Simulation summary

Within r2SCAN+rVV10, a surface Ru atom (bonded to O and 9 Ru, and to Cl of the adsorbate; 1.1 Å below the adsorbate-free surface's top heavy atom; one of 2 alike) beside reacted MoO2Cl2 (split into ClMoO2 (on O and Ru) and Cl (on Ru)) on 0.25 ML O(hcp)/Ru(0001)-(2×2) (surface coverage 0.99 nm⁻²) (remark: other products may be lower) is found to have an interatomic distance between bonded Ru and O atoms of 2.02 Å, a length of the shortest ruthenium–ruthenium bond of 2.58 Å, a d_max(Ru–Ru) of 2.84 Å and a r(Ru_surf–Cl_ads) of 2.44 Å.